{"formula": "bare TiSi2 (001) substrate (C54 phase)", "case": "surface Ti atom (bonded to 8 Si, and to Cl of the adsorbate; 0.1 Å above the adsorbate-free surface's top heavy atom) beside reacted MoO2Cl2 (split into ClMoO2 (on Si and Ti) and Cl (on Ti)), 0.64 nm⁻² coverage", "xc": "RPBE ΔSCF on r2SCAN+rVV10 geometries", "remark": "its lab check passed, but had no case like this; the thin slab distorts; the surface is metastable, as it has a lower form; other products may be lower", "Ti 2p3/2 binding energy shift relative to the substrate peak [eV]": 0.87}
{"formula": "clean (100)-oriented TiN surface", "case": "surface Ti atom (bonded to 5 N, and to C of the adsorbate; level with the adsorbate-free surface's top heavy atom) beside intact adsorbed hexafluoroacetylacetone (enol), 0.86 nm⁻² coverage", "xc": "PBEsol ΔSCF on r2SCAN+rVV10 geometries", "remark": "its lab check passed, but had no case like this; at best metastable, as a reacted form is lower", "Ti 2p3/2 binding energy shift relative to the substrate peak [eV]": 0.13}